DFT results

| formula | space group | case | theory | result |
|---|---|---|---|---|
| RbBaBi | Pnma | temperature: 300 | Boltzmann equation in PET-MAD, on a structure that the potential relaxed and DFT didn't | mean lattice thermal conductivity at 300 K by the Boltzmann equation in a learned potential 0.70 W/(m K); lattice thermal conductivity in its best direction at 300 K by the Boltzmann equation in a learned potential 0.79 W/(m K); lattice thermal conductivity in its worst direction at 300 K by the Boltzmann equation in a learned potential 0.56 W/(m K); ratio of the best direction's lattice thermal conductivity to the worst's at 300 K by the Boltzmann equation in a learned potential 1.42; mean lattice thermal conductivity with one isotope of each element at 300 K by the Boltzmann equation in a learned potential 0.70 W/(m K); mean width of the phonons, as a share of their frequency, at 300 K by the Boltzmann equation in a learned potential 2.0 % |
| zinc-blende ZnS | F-43m | temperature: 300, bands: hse06, carriers: holes, doping: 19 | perturbation theory (r²SCAN) | electronic permittivity, as AMSET was given it 5.4 |